PBEsol run on W3Ag (Cmmm, no. 65), at 1.5 GPa finished: distance from W to its farthest first-shell neighbor = 3.207 angstrom, relative volume change = -0.597 %
LDA run on WMoO6 (Imma, no. 74) finished: distance from W to its farthest first-shell neighbor = 1.890 angstrom
rVV10 run on WMo3Te8 (Imm2, no. 44) finished: distance from W to its farthest first-shell neighbor = 2.769 angstrom
r2SCAN+D3(BJ) run on WMo3S8 (Pmm2), +2% biaxial strain in the (010) plane finished: distance from W to its farthest first-shell neighbor = 2.418 angstrom, εzz (z normal to the (010) plane) = -0.712 %
PBE run on Ta3W2C5 (Immm), +0.5% biaxial strain in the (001) plane finished: distance from W to its farthest first-shell neighbor = 2.235 angstrom, εzz (z normal to the (001) plane) = -0.360 %
PBEsol run on WCoPtNi (Pmmm, no. 47), +1.6% biaxial strain in the (001) plane finished: distance from W to its farthest first-shell neighbor = 2.678 angstrom, εzz (z normal to the (001) plane) = -1.656 %
r2SCAN run on W2Ta3 (Fmmm, no. 69), -2% uniaxial strain along [100] finished: distance from W to its farthest first-shell neighbor = 3.256 angstrom, average strain perpendicular to the loading direction = 0.726 %
PBE run on WTiO4 (Cmmm, no. 65), -2% biaxial strain in the (010) plane finished: distance from W to its farthest first-shell neighbor = 2.033 angstrom, εzz (z normal to the (010) plane) = 0.840 %